Calculations on the (10-11) surface of OsTlO3 (space group R-3) (9.0 Å film) with r2SCAN meta-GGA yield an avg. NN distance rNN of 2.020 Å, a distance between the top and bottom atomic planes of the slab of 9.417 Å and a shortest interatomic distance d_min of 1.757 Å. Calculations on Nb8Ru3IrCo12 (space group R-3m) with DFT (PBEsol) yield a calculated band gap Eg of 0.0 eV. Calculations on a substitutional Zr impurity at the W site (site 1 of 3) in W5Mo2C7 (space group P-6m2) (6.67% Zr) with rMGGAC yield an electronic density of states near the Fermi level (within about 0.4 eV) of 0.208 states/eV per atom. Calculations on RbAgS3 (space group C2/c) with r2SCAN meta-GGA yield a formation enthalpy of -0.5 eV per atom. Calculations on Y3ZnN (space group Cmcm) with HSE06 hybrid DFT yield a calculated band gap Eg of 0.0 eV. With DFT (PBEsol), we obtain for Co substituting for Cr in Ta3Mo4Cr (space group P4/mmm) (1 in 4) a substitution energy of 0.6 eV. With r2SCAN meta-GGA, we obtain for a (100) slab of LaMn2SiN (space group Cmcm) (3.8 Å film) (remark: not the ground state) a magnetic moment of 1.1 μB/atom. Calculations on Hf3Zr3C2P2 (space group Cm) with r2SCAN meta-GGA yield a volumetric mass density of 9.140 g/cm3, an avg. NN distance rNN of 2.354 Å, a cell length a of 10.97 Å, a cell parameter along the b axis of 3.444 Å, a c-axis lattice parameter of 8.611 Å and a β angle of the conventional unit cell of 90.02 deg. With PET-OMat-S (machine-learned potential), we obtain for a neutral H interstitial defect in Y2Fe3Al (space group P6_3/mmc) (36-atom cell, from the pure elements) a ΔEf of -0.4 eV. With mBEEF, we obtain for a neutral W antisite on the Al site (site 3 of 3) in WRu6Al5 (space group Cmmm) (36-atom cell) an electronic density of states near the Fermi level (within about 0.4 eV) of 0.384 states/eV per atom. With DFT (PBEsol), we obtain for a substitutional Ti impurity at the Sc site (site 2 of 2) in Sc6SiSe3S2 (space group C2/m) (1 in 18) a substitution energy of 1.3 eV. With DFT (PBEsol), we obtain for Ir2ZnAl (space group P4/mmm) a cell length a of 2.984 Å and a c-axis lattice parameter of 5.991 Å.